Simulation summary

crystal, system, theory, remark, C Bader charge (ground state) [e], "Bader charge on C in the core-hole state, including the charge of the hole [e]", change in adsorbate Bader electron population from the ground state to the core-hole state (overestimates electron transfer)
bare Ag(111) surface, "C atom (in C2H5; bonded to 2 H and C, and to Ag of the surface) of the adsorbed product of the step ZnEt2 → ZnEt* + Et*, areal coverage of 0.87 per square nanometer", r2SCAN on r2SCAN+rVV10 geometries, the product may have lower forms, -0.17, -1.09, 0.77